Computed values

1. α-cristobalite SiO$_2$(101) with a single-silanol density of 4.9 nm⁻², band of the umbrella of CH3 bonded to O (3 modes per cell) at the reacting site before the step O-Hf(OMe)3* + H2S → O-Hf(OMe)2(SH)* + MeOH (earlier: Hf(OMe)4 monomer binds at O-H and loses OMe as MeOH), supercell cross-section 1.6 nm²: PBEsol (remark: not checked against measurements; rough, from few k-points) integrated IR absorption intensity per cell, summed over both in-plane polarisations 4.0 km/mol